First-principles data

Within HSE06//r2SCAN+rVV10, initially bare GaAs(110), after adsorbing 8.9 O per nm² (1.35 nm² cell) (remark: a rebuilt layer, which a real surface needn't reach; r2SCAN+rVV10 missed its lab check on level shifts) is found to have a highest occupied level of the slab's upper half (relative to vacuum) of -5.92 eV and a lowest unoccupied level of the slab's upper half (relative to vacuum) of -3.71 eV.